{"formula": "TiV3W4", "sg": "Pmmm", "xc": "DFT (r2SCAN)", "shear modulus [GPa]": 50.8, "Young's modulus of elasticity [GPa]": 142, "Poisson's coefficient ν": 0.40, "density ρ [g/cm3]": 13.2, "bulk modulus [GPa]": 241, "universal anisotropy": 0.56}